Computed values

Formula & System & Functional & Remark & Result \\
\hline
gaseous BH2 & name: boron dihydride & ωB97M-V//ωB97X-D3(BJ) & - & B 2p character of the orbital vacated on vertical ionization 74 %; B 2s character of the orbital vacated on vertical ionization 13 %; H 1s character of the orbital vacated on vertical ionization 4 %; proportion of the orbital losing an electron on vertical ionization that is not described by the free atoms' occupied shells 9 %; RMS radius of the orbital vacated by vertical ionization 1.3 Å \\
N_Si defect 1.4 Å beneath the Si-terminated MnP-type RhSi(011) surface & cell edges b₀ < a₀ < c₀, N sits off the site in the optimized structure & rev-vdW-DF2 & this method missed its lab check on pure metals & E_form(N_Si) with respect to NH3(g) − 3/2 H2(g) and solid Si 3.90 eV; segregation energy ΔE_seg referenced to a like site 4.2 Å beneath the surface (negative values favour this site) -0.73 eV \\